ScSn2TaO6 (P4/mmm) (at the lattice parameters of ScPb2TaO6) was studied in AM05, where its calculated electronic band gap equals 1.54 eV.
SnZn4Se2Te3 (R3m) was studied in PET-MAD-S 1.6 (machine-learned potential) (remark: doubtful: it relaxed to a cell whose proportions differ from the given one's by over 8%), where its mean atomic volume equals 29.3 A^3/atom.